amorphous SiO2 surface with OH at an areal density of 4.1 nm⁻², C atom (in C9H24HfN3; bonded to 3 H and N; one of 3 alike) of the adsorbed product of the step O-H* + Hf(NEtMe)4 → O-Hf(NEtMe)3* + HNEtMe, surface concentration Γ = 0.69 nm⁻² by r2SCAN ΔSCF on r2SCAN+rVV10 geometries (remark: its lab check passed, but had no case like this; one small patch, and a learned potential made the glass; the surface is metastable, as it has a lower form; the product may have lower forms) → core-level C 1s binding energy (from the vacuum level of the adsorbate-free surface, calibrated to one measured line) 291.12 eV